DFT results

Crystal; Space group; Case; Theory; Result
rhombohedral Y4HfTi3O14; R-3m, no. 166; -; r2SCAN meta-GGA; ΔE_f -3.76 eV per atom
CO2; Pbcn; -; HSE06+D3; calculated minimum direct band gap 8.344 eV
tetragonal Ti2Co4InAl; P4/mmm, no. 123; -; MACE-MPA-0 (machine-learned potential); "G_Hill 72.27 GPa; Young's modulus (Voigt–Reuss–Hill average) 188.2 GPa; elastic modulus C11 252.3 GPa; elastic modulus C12 97.13 GPa; elastic modulus C13 130.8 GPa; elastic modulus C33 204.4 GPa"
CuGeF6; R-3; on the lattice of CuSiF6; DFT (PBEsol); "density of states within about 0.2 eV of the Fermi energy 0.607 states/eV per atom; spin polarization near E_F -100 %; largest on-site spin moment 0.770 Bohr magnetons"
Sc2Pt11AuIn2; I4/mmm; -; DFT (PBEsol); density of states within about 0.4 eV of the Fermi energy 0.540 states/eV per atom
C4H12F4O2Se2Sn2; P-1; at 2 GPa; r2SCAN+D3(BJ); cell volume per atom 10.6 Å³/atom
monoclinic Ni2BC; Cc, no. 9; -; PET-OMat-S (machine-learned potential); ΔE_f 0.19 eV per atom
monoclinic Lu2AlNbO7; Cm, no. 8; -0.8% biaxial strain in the (001) plane; vdW-DF-cx; cell volume per atom 14.0 Å³/atom